intermediate on the aqueous ClO⁻ oxidation pathway for the Si-Si bond of the SiH(SiH3)F-SiH3 silicon cluster, 3 further explicit waters, etchant at 1 mol/L, multistep oxidation; at this point: adduct by B3LYP-D4/C-PCM -> Si-Si distance (bond to the leaving group) 2.364 Å, Si-O distance (new bond) 1.939 Å, angle between the new bond and the bond to the leaving group 86 degrees
low-cristobalite SiO2(101) (single-silanol coverage: 4.9 nm⁻²), band of the C-H stretch of CH2 bonded to C and N (the lower in wavenumber of 2 such; one mode per cell) at the reacting site after the step O-H* + SiMe3(NEt2) → O-SiMe2(NEt2)* + CH4, 1.6 nm² cell by rev-vdW-DF2 (remark: not checked against measurements; the product may have lower forms) -> infrared intensity (per cell, field normal to the surface) 7.5 km/mol
4H-silicon carbide [P6_3mc, hexagonal], pair made of the C vacancy and Sc at the Si position (V_C–Sc_Si), 4H polytype, charge +1, on the C site with 4 Si at 1.88 to 1.90 Å and the Si site with 4 C at 1.88 to 1.89 Å, atom: Si with 3 C at 1.83 to 1.86 Å, 2.0 Å from the defect by DFT-r2SCAN (remark: the vacancy's electrons may be shared out unevenly) -> Bader charge of Si (ground state) 2.12 e, change in the Bader charge of Si (from the perfect crystal) -0.62 e
elementary step CH3CH2I* ⟶ CH2CH2I* + H* on an Ir(111) surface precovered with hexafluoroacetylacetonate at 1.9 nm⁻², 1.61 nm² cell, hfac: hexafluoroacetylacetonate by harmonic transition-state theory on RPBE//rev-vdW-DF2 (remark: the reactant is unbound in this method, so this means little) -> log10 of the forward rate constant in s⁻¹ (200 °C) 5.4, log10 of the forward rate constant in s⁻¹ (300 °C) 6.5, log10 of the forward rate constant in s⁻¹ (400 °C) 7.4
Ti2AlC [P6_3/mmc, hexagonal], interstitial F (F_i) diffusion, at the highest saddle for diffusion within the (001) plane, F next to 1 Al and 1 Ti, host Al displaced off the lattice sites by DFT-r2SCAN (remark: rough, from a coarse k-mesh) -> relaxation volume 5.3 Å³
amorphous indium gallium zinc oxide with an atomic ratio of In:Ga:Zn = 3:1:1, O atom (bonded to 3 In and 1 Ga at 1.85 to 2.59 Å), defect-free, quenched sample 8 by LAK on r2SCAN geometries (remark: such values missed their lab check; a learned potential made the glass) -> quadrupole coupling C_Q of ¹⁷O 2.96 MHz
polar Pca2₁ phase of HfO2 with 6.25 cat.% Al and 6.25 cat.% Ta, clamped to the polar phase's (001) plane at 0% biaxial strain, in its own lowest orientation, one quasi-random Hf28Al2Ta2O64 cell by DFT-PBEsol (remark: not checked against measurements) -> theoretical band gap (counting any defect levels) 3.77 eV
non-crystalline In-Ga oxide of metal composition In:Ga = 1:2, O atom (bonded to 1 In and 2 Ga; 2.91 Å from the defect) at interstitial H (charge -1; as H on metal; nearest metals In at 1.7 Å, In at 2.3 Å, Ga at 3.0 Å, In at 3.1 Å and Ga at 3.1 Å) by HSE06 on r2SCAN geometries (remark: such values missed their lab check; a learned potential made the glass; usually not the lowest form at this charge) -> quadrupole coupling C_Q of ¹⁷O 4.61 MHz